Calculated properties

| Crystal | Symmetry | measured | Functional | Onset of strong absorption (10 per μm) [eV] | Reflectance at 589 nm [%] | Refractive index at 589 nm | Extinction coefficient at 589 nm | Refractive index at 193 nm | Extinction coefficient at 193 nm |
|---|---|---|---|---|---|---|---|---|---|
| Al2AsN | Cm | - | PBEsol | 2.524 | 32.54 | 3.648 | 0.169 | 1.886 | 2.206 |
| ZnSe | C222 | ZnSe (F-43m): refractive index 2.41 (mid-infrared) | HSE12 | 3.797 | 24.42 | 2.954 | 0.013 | 2.601 | 2.331 |
| PbSn3Se2Te2 | Imm2 | - | r²SCAN | 0.945 | 60.96 | 4.733 | 3.953 | 1.278 | 1.603 |
| KCsS | Pnma | - | SCAN | 3.901 | 11.55 | 2.030 | 0.000 | 1.542 | 1.114 |
| Ta2Cd2O7 | C2/m | - | SOGGA11-X | 7.253 | 7.899 | 1.782 | 0.000 | 2.090 | 0.000 |
| Ca9TeSe2C9 | P-62m | - | PBEsol | 1.928 | 29.88 | 3.154 | 0.858 | 1.975 | 1.687 |
| Al4TeSeS2 | Cm | - | PBE0 | 3.894 | 18.47 | 2.507 | 0.000 | 3.235 | 2.052 |
| zinc blende ScN | - | ScN (Fm-3m): refractive index 2.46 | PBEsol | 2.562 | 25.48 | 3.039 | 0.001 | 1.813 | 2.488 |